{"compound": "LiCl (100) with an YNi2 (111) overlayer, coincidence cell 2", "method": "r²SCAN+rVV10", "minimum atom–atom distance between film and substrate [Å]": 2.41, "interfacial dipole energy [eV]": 0.144}
{"compound": "CdF2 (111) with a HfGe2 (010) overlayer, coincidence cell 3", "method": "r²SCAN+rVV10", "minimum atom–atom distance between film and substrate [Å]": 1.94, "interfacial dipole energy [eV]": -0.756}
{"compound": "Cu3NbSe4 (110) with an In (101) overlayer", "method": "r²SCAN+rVV10", "minimum atom–atom distance between film and substrate [Å]": 2.65, "interfacial dipole energy [eV]": 0.0824}
{"compound": "CaO (100) with a V2AlC (0001) overlayer", "method": "r²SCAN+rVV10", "minimum atom–atom distance between film and substrate [Å]": 1.95, "interfacial dipole energy [eV]": 3.41}
{"compound": "Sn2S3 (001) with an Au (100) overlayer", "method": "r²SCAN+rVV10", "minimum atom–atom distance between film and substrate [Å]": 2.39, "interfacial dipole energy [eV]": 0.356}
{"compound": "GaF3 (0001) with a Cu (111) overlayer, coincidence cell 3", "method": "r²SCAN+rVV10", "minimum atom–atom distance between film and substrate [Å]": 2.01, "interfacial dipole energy [eV]": -1.62}
{"compound": "Li2Te (111) with a RuO2 (100) overlayer, coincidence cell 3", "method": "r²SCAN+rVV10", "minimum atom–atom distance between film and substrate [Å]": 1.89, "interfacial dipole energy [eV]": 1.35}
{"compound": "CaSe (100) with a Ca (100) overlayer", "method": "r²SCAN+rVV10", "minimum atom–atom distance between film and substrate [Å]": 3.01, "interfacial dipole energy [eV]": 0.464}